Compound  Symmetry  Functional  Electrons per atom (filled shells, Ir 5d)  Band centre from the Fermi level (filled shells, Ir 5d) [eV]  Electrons per atom (filled shells, Pt 5d)  Band centre from the Fermi level (filled shells, Pt 5d) [eV]  Electrons per atom (filled shells, Al 3p)  Band centre from the Fermi level (filled shells, Al 3p) [eV]
Ca₂IrPt₃Al₄  No. 115  r2SCAN meta-GGA  8.3  -2.84  9.1  -4.02  2.3  -3.59